[DFT-HSE06] HfO2/SiO2 on s-Si0.75Ge0.25(001) (pseudomorphic to Si), Si atom (bonded to 1 H at 1.50 Å, 2 Si at 2.34 to 2.35 Å and 1 Ge at 2.40 Å; bonded to the added H; 1.5 Å into the Si0.75Ge0.25 from the Si0.75Ge0.25/SiO2 interface at the channel's upper face) at a Si vacancy with added 3 H (charge -1; 3.2 Å into the Si0.75Ge0.25 from the Si0.75Ge0.25/SiO2 interface at the channel's upper face) in a stack (remark: one small model of the interface; the alloy is an ordered stand-in): intrinsic-atomic-orbital (IAO) charge of Si (ground state) = -0.08 e
[DFT-HSE06] SiO2 layer on the (111) surface of silicon, Si atom (bonded to 1 H at 1.47 Å and 3 O at 1.63 to 1.65 Å; 1.6 Å from the defect's centre; 2.6 Å into the amorphous SiO2 from the interface) at an O dangling bond (backed by one Si) (charge +1; 4.2 Å into the amorphous SiO2 from the interface) in a stack (remark: one small model of the interface; atoms move off their sites; the defect has rebonded away from its first site): intrinsic-atomic-orbital (IAO) charge of Si (ground state) = 1.59 e